Simulation summary

Compound & Space group & System & Method & Result \\
\hline
MoTaSe4 & P-6m2 & constrained to the MoVSe4 lattice & r2SCAN+D3(BJ) & mean nearest-neighbour (NN) spacing 2.543 Å; average Ta-site bond length (6 nearest neighbors) 2.561 Å \\
Cd2CuInS4 & I-42m & constrained to the Mg2CuInS4 lattice & r2SCAN meta-GGA & mean nearest-neighbour (NN) spacing 2.349 Å; average Cd-site bond length (4 nearest neighbors) 2.492 Å \\